Calculated properties

Nb6NiCu (I4/mmm), neutral Cu vacancy, 32-atom cell
functional: HSE06 hybrid DFT
DOS within ~0.4 eV of EF: 0.756 states/eV per atom

(10-10) PoZr surface (P6_3/mmc), 6.5 Å slab
functional: HSE06 hybrid DFT
remark: doubtful: it includes the strain energy of another functional's geometry
surface energy σ: 0.20 J/m²

Hf3Ir2RhAl3 (P-62m)
functional: DFT-LDA
DOS within ~0.2 eV of EF: 0.490 states/eV per atom

hexagonal Na3P (P63/mmc), (10-10) surface, 12.8 Å film
functional: DFT (PBEsol)
surface energy σ: 0.81 J/m²